Simulation summary

## magnesium oxide (MgO), Ga_Mg–H_i complex, 0 charge state, C_3v configuration
RPBE at r2SCAN's lattice results
hydrogen–gallium bond distance in the defect center: 1.475 angstrom

## gallium phosphide (GaP), V_P–H_i complex, +2 charge state, C_3v configuration
PBEsol at r2SCAN's lattice results
H–Ga bond length at the defect (64-site supercell, single k-point): 1.641 angstrom